First-principles data

Crystal	Symmetry	Case	Theory	Remark	Result	experiment
α-vanadium pentoxide	Pmmn	manganese on the vanadium site (Mn_V), doped with 12.5% manganese	r²SCAN	-	theoretical maximum gap around the Fermi energy 0.891 eV; theoretical energy gap between occupied and unoccupied states 0.829 eV	undoped V2O5 (Pmmn): band gap = 2.2 eV (indirect)
MoTe2	P-6m2	-	HSE	doubtful	harmonic average of the effective mass of holes over crystal directions 1.639 mₑ	-
Ni3Sn	P63/mmc	Ta substituting for Ni, 1 in 18	TM	-	density of states within about 0.4 eV of the Fermi energy 0.763 states/eV per atom	-
Al3Cu2CoZrLi2	Amm2	-	r²SCAN+rVV10	-	density of states within about 0.4 eV of the Fermi energy 0.511 states/eV per atom	-